* gaseous ZnEt(OSiMe3), name: ethyl(trimethylsiloxo)zinc: ωB97M-V//ωB97X-D3(BJ) (remark: not checked against measurements) vertical ionization potential 9.53 eV, AIE 8.71 eV
* gaseous SiH3OO, name: silylperoxyl radical: CCSD(T)//ωB97X-D3(BJ) (remark: not checked against measurements) vertical ionization potential 10.54 eV, EA_v 1.16 eV, EA_ad (rearranged anion structure) 2.75 eV, anion vertical detachment energy (after anion rearrangement) 3.82 eV
* gaseous SiH2(thf), name: dihydrido(tetrahydrofuran)silicon: B2GP-PLYP-D3(BJ)//ωB97X-D3(BJ) (remark: not checked against measurements) vertical ionization potential 7.25 eV, AIE 6.42 eV, adiabatic electron affinity (anion is a weakly bound complex of fragments) 0.34 eV, VDE (anion optimizes to a loose complex of fragments) 1.28 eV
* gaseous ZnCl(NiPr2), name: chloro(diisopropylamido)zinc: B2GP-PLYP-D3(BJ)//ωB97X-D3(BJ) (remark: not checked against measurements) vertical ionization potential 7.79 eV, AIE 7.53 eV, adiabatic electron affinity 0.36 eV, vertical detachment energy of the anion 1.60 eV
* gaseous Ta(NtBu), name: (tert-butylimido)tantalum: r²SCAN-D4//ωB97X-D3(BJ) (remark: not checked against measurements) vertical ionization potential 6.60 eV, EA_v 0.52 eV, adiabatic electron affinity 0.63 eV, vertical detachment energy of the anion 0.63 eV
* gaseous Cu(CNMe), name: (methyl isocyanide)copper: CCSD(T)//ωB97X-D3(BJ) (remark: not checked against measurements) vertical ionization potential 5.41 eV, AIE 5.40 eV, adiabatic electron affinity (anion is a weakly bound complex of fragments) 0.91 eV, VDE (anion optimizes to a loose complex of fragments) 1.70 eV
* gaseous Ti(NMe2), name: (dimethylamido)titanium: CCSD(T)//ωB97X-D3(BJ) (remark: not checked against measurements; a ground state's spin is unsure) vertical ionization potential 6.10 eV, AIE 5.91 eV, EA_v 0.80 eV, adiabatic electron affinity 0.87 eV
* gaseous Ge(SiCl3)Cl3, name: trichloro(trichlorosilyl)germane: r²SCAN-D4//ωB97X-D3(BJ) (remark: this method's mean absolute error is over its lab check's limit) vertical ionization potential 10.19 eV